chalcopyrite ZnSnP2 in I-42d, Nb substituting for Sn, 1 in 8 / PET-OMat-S+D3(BJ) (machine-learned potential) / substitutional energy 0.7 eV
ordered Ta0.5Nb0.5As in Pc / optPBE-vdW / heat of formation -0.6 eV per atom
Mg2AgInS4 in Cm, (010)-oriented surface, t_film = 4.1 Å / HSE06 / calculated electronic band gap 3.2 eV
baddeleyite-type titania / PBEsol / calculated smallest direct gap 2.274 eV; vs experimental value: TiO2 (anatase, I41/amd): smallest direct gap 3.5 eV
ordered GaTe0.5S0.5 in P63mc, two-dimensional crystal, 1L / HSE06+D3(BJ) / calculated smallest direct gap 1.761 eV
Sc2Pd5Al in Pbam, Pt atom occupying a Pd lattice site (PtPd) (next to 2 Al, 7 Pd and 4 Sc), 1 of 20 replaced / r2SCAN / average DOS within approximately ±0.4 eV of the Fermi level 0.495 states/eV per atom
ordered InP0.8Sb0.2 in Cm, neutral In-site vacancy (VIn) (site 5 of 5), 30-atom simulation cell, with respect to the elemental phases / MACE-MPA-0 (machine-learned potential) / ΔE_f 2.5 eV
La2PtPd3Al4 in P-4m2, Si atom occupying an Al lattice site (SiAl) (site 2 of 3), 1 of 16 replaced / r2SCAN / length of lattice vector a 4.393 Å / lattice constant c 10.15 Å / mean dopant-site bond length (CN = 4) 2.497 Å / ΔV_atom/V_atom -0.453 %
disodium chromate in I-42m, (100)-oriented surface, t_film = 11.0 Å / r2SCAN+rVV10 / calculated smallest direct gap 2.966 eV
ordered CdSn0.5Ge0.5P0.5Sb1.5 in P1 / MS-PBEl / heat of formation 0.0 eV per atom
ordered Hf1.5Ti0.5BiP in P3m1, O atom occupying a P lattice site (OP) (next to 3 Hf and 3 Ti), 12.5% O doping / r2SCAN / length of lattice vector a 3.765 Å / lattice constant c 13.20 Å / mean dopant-site bond length (CN = 6) 2.344 Å / ΔV_atom/V_atom -1.923 %
TaVMo, thin (100)-oriented layer, around 8 Å in thickness, indices relative to the ordered structure's axes / rMS-RPBEl / average DOS within approximately ±0.2 eV of the Fermi level 0.860 states/eV per atom